Calculated properties

AM05 run on SnPbSe2 [P4/mmm, tetragonal] finished: ΔH_mix relative to PbSe (Fm-3m) and SnSe (Fm-3m) = 7.742 meV/atom
GGA-PBE run on Sn3PbSe4 [Pm-3m, cubic] finished: ΔH_mix relative to PbSe (Fm-3m) and SnSe (Fm-3m) = 5.358 meV/atom
LDA run on SnPb3Se4 [Pm-3m, cubic] (remark: doubtful: it includes the strain energy of another functional's geometry) finished: ΔH_mix relative to PbSe (Fm-3m) and SnSe (Fm-3m) = 2.687 meV/atom